At the DFT (r2SCAN) level, LaAgO2 (space group R-3m) shows a shear modulus μ of 23 GPa and a Young's modulus E of 64 GPa.